Calculated properties

[r2SCAN+rVV10] a free-standing (001) film of 5 cation layers cut from tetragonal (P42/nmc) HfO2, indexed on a 3.6 × 3.6 × 5.2 Å cell, bare (remark: not checked against measurements; it may have no barrier to the lower form; only metastable): surface energy (mean of both faces) = 1.76 J/m2, energy relative to the bulk monoclinic (P21/c) phase = 688.0 meV per cation, energy above the lowest structure found for this film = 42 meV per cation, magnitude of the difference between its faces' vacuum levels = 0.01 eV
[one-shot HSE06 on r2SCAN+rVV10 orbitals and geometries] slab model of the antipolar orthorhombic Pbca Hf0.5Zr0.5O2 (210) surface (free-standing, 12 cation layers), indexed with a = 10.0 Å, b = 5.2 Å, c = 5.1 Å, alternating Hf/Zr layers, no adsorbates (remark: not checked against measurements): surface energy (mean of both faces) = 1.58 J/m2, energy relative to the bulk monoclinic (P21/c) phase = 356.2 meV per cation, energy of the crystal that it was cut from relative to the bulk monoclinic (P21/c) phase = 55.1 meV per cation
[one-shot HSE06 on r2SCAN+rVV10 orbitals and geometries] isolated slab with 6 metal-atom layers built from bulk ferroelectric Pca21 ZrO2 in the (100) orientation, P ∥ c, 1 HCl(ads) per face, 26 Å² cell (remark: not checked against measurements): surface energy (mean of both faces, relative to the crystal and free HCl at 0 K) = 0.53 J/m2, energy relative to the bulk monoclinic (P21/c) phase and free HCl at 0 K = 204.9 meV per cation, energy of the crystal that it was cut from relative to the bulk monoclinic (P21/c) phase = 62.4 meV per cation, energy change from the bare film (per HCl taken up, negative if favorable) = -1.350 eV